Simulation summary

Within r2SCAN, TaMoSi2C4 (No. 156) (at 4 GPa) is found to have a relative change in volume ΔV/V0 of -1.740 %.

Within r2SCAN, Mn3NbZn8 (No. 156) (at 10 GPa) is found to have a relative change in volume ΔV/V0 of -8.106 %.

Within r2SCAN+D3(BJ), WNb2S6 (P-6m2) (at 1 GPa) is found to have a relative change in volume ΔV/V0 of -2.169 %.

ordered Mg1.5Zn0.5SnO3 (No. 99) (at 1.5 GPa) was studied in HSE06+D3, where its relative change in volume ΔV/V0 equals -6.490 %.